formula & system & method & remark & result \\
\hline
oxygen vacancy near the a-SiO2/a-InGaZnO4 interface & site with 1 In, 1 Si and 1 Zn neighbors in amorphous InGaZnO4, 0.7 Å away from interface 2 & HSE06 & one site in one model; one charge is only metastable; the glass itself may hold the carrier; this method missed its lab check; includes rebonding & optical (vertical) transition level ε_opt(0→+1) with respect to the valence band maximum of amorphous InGaZnO4 0.95 eV; relaxation energy after the vertical transition from charge 0 to +1 2.01 eV; offset ΔQ of the potential energy minima in the configuration coordinate diagram, +1/0 12.6 amu^½ Å \\
interstitial-type H defect near the boundary of non-crystalline Al2O3 on non-crystalline InGaZnO4 & distance to interface 1 = 0.5 Å, in a-InGaZnO4, CN(O) = 1 at q = +1, CN(Ga) = 1 and CN(Zn) = 1 at q = -1 & HSE06 & one site in one model; one charge is only metastable; this method missed its lab check; includes rebonding & optical (vertical) transition level ε_opt(0→+1) with respect to the valence band maximum of amorphous InGaZnO4 0.05 eV; relaxation energy after the vertical transition from charge 0 to +1 6.06 eV; offset ΔQ of the potential energy minima in the configuration coordinate diagram, +1/0 4.5 amu^½ Å \\
Si substituting for Hf near the a-HfO2/a-InGaZnO4 interface & 6-coordinated site (all O) in amorphous HfO2, 2.5 Å away from interface 2 & HSE06 & one site in one model; a metastable level; the glass itself may hold the carrier; includes a wider rearrangement of the stack; this method missed its lab check; includes rebonding & optical (vertical) transition level ε_opt(+1→0) with respect to the valence band maximum of amorphous InGaZnO4 3.11 eV; relaxation energy after the vertical transition from charge +1 to 0 2.21 eV; offset ΔQ of the potential energy minima in the configuration coordinate diagram, +1/0 7.7 amu^½ Å \\